gas-phase reaction Ga(OtBu)3 + H2O → Ga(OH)(OtBu)2 + tBuOH by transition-state theory on r2SCAN-D4//PBE0-D3(BJ) (remark: not checked against measurements; the saddle lies below the separated products; the reactants first form a complex; the barrier from the reactants' complex may be much higher) -> log10(k′/s⁻¹), with k′ the pseudo-first-order rate constant at 100 Pa co-reactant and 300 °C 6.3, log10(k′/s⁻¹), with k′ the pseudo-first-order rate constant at 100 Pa co-reactant and 400 °C 5.8
the gas-phase reaction MoBr5 + SiH4 → MoHBr4 + SiH3Br by transition-state theory on ωB97M-V//PBE0-D3(BJ) (remark: not checked against measurements) -> log10(k′/s⁻¹), with k′ the pseudo-first-order rate constant at 100 Pa co-reactant and 200 °C -3.4, log10(k′/s⁻¹), with k′ the pseudo-first-order rate constant at 100 Pa co-reactant and 300 °C -2.4, log10(k′/s⁻¹), with k′ the pseudo-first-order rate constant at 100 Pa co-reactant and 400 °C -1.7
gas-phase reaction PMe3 + H2O → PMe2(OH) + CH4 by transition-state theory on PBE0-D3(BJ) (remark: not checked against measurements; the barrier from the reactants' complex may be much higher) -> log10(k′/s⁻¹), with k′ the pseudo-first-order rate constant at 100 Pa co-reactant and 200 °C -28.8, log10(k′/s⁻¹), with k′ the pseudo-first-order rate constant at 100 Pa co-reactant and 300 °C -23.2, log10(k′/s⁻¹), with k′ the pseudo-first-order rate constant at 100 Pa co-reactant and 400 °C -19.2
gas-phase reaction SiI4 + HF → SiFI3 + HI by transition-state theory on r2SCAN-D4//PBE0-D3(BJ) (remark: not checked against measurements; the barrier from the reactants' complex may be much higher) -> log10(k′/s⁻¹), with k′ the pseudo-first-order rate constant at 100 Pa co-reactant and 200 °C -8.4, log10(k′/s⁻¹), with k′ the pseudo-first-order rate constant at 100 Pa co-reactant and 300 °C -6.2, log10(k′/s⁻¹), with k′ the pseudo-first-order rate constant at 100 Pa co-reactant and 400 °C -4.7
the gas-phase reaction Mo(NtBu)2(NMe2)2 + SiH4 → Mo(NtBu)2H(NMe2) + SiH3(NMe2) by transition-state theory on r2SCAN-D4//ωB97M-V (remark: not checked against measurements; a lower saddle may have been missed) -> log10(k′/s⁻¹), with k′ the pseudo-first-order rate constant at 100 Pa co-reactant and 200 °C -3.8, log10(k′/s⁻¹), with k′ the pseudo-first-order rate constant at 100 Pa co-reactant and 300 °C -2.9, log10(k′/s⁻¹), with k′ the pseudo-first-order rate constant at 100 Pa co-reactant and 400 °C -2.3
gas-phase reaction SiMe3(OMe) + NH3 → SiMe3(NH2) + MeOH by transition-state theory on ωB97M(2)//PBE0-D3(BJ) (remark: not checked against measurements; the barrier from the reactants' complex may be much higher) -> log10(k′/s⁻¹), with k′ the pseudo-first-order rate constant at 100 Pa co-reactant and 200 °C -14.4, log10(k′/s⁻¹), with k′ the pseudo-first-order rate constant at 100 Pa co-reactant and 300 °C -11.5, log10(k′/s⁻¹), with k′ the pseudo-first-order rate constant at 100 Pa co-reactant and 400 °C -9.4
gas-phase reaction Hf(NMe2)4 + H2O → Hf(NMe2)3(OH) + HNMe2 by transition-state theory on PBE0-D3(BJ) (remark: not checked against measurements; the reactants first form a complex; the barrier from the reactants' complex may be much higher) -> log10(k′/s⁻¹), with k′ the pseudo-first-order rate constant at 100 Pa co-reactant and 200 °C 4.6, log10(k′/s⁻¹), with k′ the pseudo-first-order rate constant at 100 Pa co-reactant and 300 °C 4.2, log10(k′/s⁻¹), with k′ the pseudo-first-order rate constant at 100 Pa co-reactant and 400 °C 3.9
gas-phase reaction MoO2Cl2 + H2 → MoO2HCl + HCl by transition-state theory on r2SCAN-D4//PBE0-D3(BJ) (remark: not checked against measurements) -> log10(k′/s⁻¹), with k′ the pseudo-first-order rate constant at 100 Pa co-reactant and 200 °C -11.7, log10(k′/s⁻¹), with k′ the pseudo-first-order rate constant at 100 Pa co-reactant and 300 °C -8.9, log10(k′/s⁻¹), with k′ the pseudo-first-order rate constant at 100 Pa co-reactant and 400 °C -7.0
gas-phase reaction SiH2Me2 + NH3 → SiHMe2(NH2) + H2 by transition-state theory on PBE0-D3(BJ) (remark: not checked against measurements; the barrier from the reactants' complex may be much higher) -> log10(k′/s⁻¹), with k′ the pseudo-first-order rate constant at 100 Pa co-reactant and 200 °C -14.3, log10(k′/s⁻¹), with k′ the pseudo-first-order rate constant at 100 Pa co-reactant and 300 °C -11.3, log10(k′/s⁻¹), with k′ the pseudo-first-order rate constant at 100 Pa co-reactant and 400 °C -9.2
gas-phase reaction Ir(C5Me5)(cod) + NH3 → Ir(NH2)(cod) + C5Me5H, cod: 1,5-cyclooctadiene by transition-state theory on r2SCAN-D4//PBE0-D3(BJ) (remark: not checked against measurements; the saddle lies below the separated products; the functionals disagree widely; a species has a lower, rearranged form; the barrier from the reactants' complex may be much higher) -> log10(k′/s⁻¹), with k′ the pseudo-first-order rate constant at 100 Pa co-reactant and 200 °C -15.2, log10(k′/s⁻¹), with k′ the pseudo-first-order rate constant at 100 Pa co-reactant and 300 °C -12.3, log10(k′/s⁻¹), with k′ the pseudo-first-order rate constant at 100 Pa co-reactant and 400 °C -10.3
gas-phase reaction VOCl3 + NH3 → VOCl2(NH2) + HCl by transition-state theory on CCSD(T)//PBE0-D3(BJ) (remark: not checked against measurements; the barrier from the reactants' complex may be much higher) -> log10(k′/s⁻¹), with k′ the pseudo-first-order rate constant at 100 Pa co-reactant and 200 °C -5.8, log10(k′/s⁻¹), with k′ the pseudo-first-order rate constant at 100 Pa co-reactant and 300 °C -4.3, log10(k′/s⁻¹), with k′ the pseudo-first-order rate constant at 100 Pa co-reactant and 400 °C -3.2
the gas-phase reaction SiH3(NMe2) + HF → SiH3F + HNMe2 by transition-state theory on ωB97M-V//PBE0-D3(BJ) (remark: not checked against measurements; the barrier from the reactants' complex may be much higher) -> log10(k′/s⁻¹), with k′ the pseudo-first-order rate constant at 100 Pa co-reactant and 200 °C 1.5, log10(k′/s⁻¹), with k′ the pseudo-first-order rate constant at 100 Pa co-reactant and 300 °C 1.6, log10(k′/s⁻¹), with k′ the pseudo-first-order rate constant at 100 Pa co-reactant and 400 °C 1.7